First-principles data

Task: estimate the hybrid DFT (HSE06) result for the (010) surface of Sc3Cu [Immm] (7.1 Å film).
Answer: E_vac − EF 3.4 eV

Q: What does DFT (PBEsol) give for the (100) surface of YRhPO [P4/nmm] (11.7 Å film)?
A: The E_vac − EF is 4.2 eV.

Task: estimate the MGGAC result for the (10-11) surface of IrPt [R-3m] (7.1 Å film).
Answer: E_vac − EF 5.4 eV

Q: What does HSEsol give for Ba4TeI4(010) surface [#12] (9.7 Å thick film)?
A: The E_vac − EF is 2.1 eV.